{"formula": "gas-phase ligand exchange Ni(acac)2 + BH3 → NiH(acac) + BH2OC(CH3)(CHC(CH3)(O))", "case": "acac: acetylacetonate", "xc": "ωB97X-D3(BJ)", "remark": "a ground state's spin is unsure", "Ni-O distance (reacting bond in the first reactant) [Å]": 1.93, "Ni-O Mayer bond order (reacting bond in the first reactant)": 1.03, "Hirshfeld charge on the Ni in the first reactant [e]": 0.42}
{"formula": "gaseous Ni(OH)⁻", "case": "triplet, anion of: hydroxonickel", "xc": "ωB97X-D3(BJ)", "remark": "a ground state's spin is unsure", "Ni-O distance [Å]": 1.854}
{"formula": "reactant complex of the gas-phase protolysis Ni(acac)2 + CH3OH → Ni(CH3O)(acac) + Hacac", "case": "triplet; Hacac: acetylacetone (enol), acac: acetylacetonate", "xc": "ωB97X-V", "Ni-O distance (bond that the reaction breaks) [Å]": 1.97, "Ni-O Mayer bond order (bond that the reaction breaks)": 0.90, "H-O distance (bond that the reaction breaks) [Å]": 0.97, "H-O Mayer bond order (bond that the reaction breaks)": 0.94, "Ni-O distance (bond that the reaction forms) [Å]": 2.12, "Ni-O Mayer bond order (bond that the reaction forms)": 0.30}
{"formula": "gaseous Ni(OMe)2", "case": "name: dimethoxonickel", "xc": "ωB97X-D3(BJ)", "Ni-O distance (center to ligand) [Å]": 1.713, "O-Ni-O angle [degrees]": 180}
{"formula": "reactant complex of the gas-phase protolysis Ni(acac)2 + HCl → Ni(acac)Cl + Hacac", "case": "triplet; Hacac: acetylacetone (enol), acac: acetylacetonate", "xc": "ωB97X-D3(BJ)", "Ni-O distance (bond that the reaction breaks) [Å]": 1.93, "Ni-O Mayer bond order (bond that the reaction breaks)": 0.96, "H-Cl distance (bond that the reaction breaks) [Å]": 1.31, "H-Cl Mayer bond order (bond that the reaction breaks)": 0.92, "Ni-Cl distance (bond that the reaction forms) [Å]": 4.16, "Ni-Cl Mayer bond order (bond that the reaction forms)": 0.00}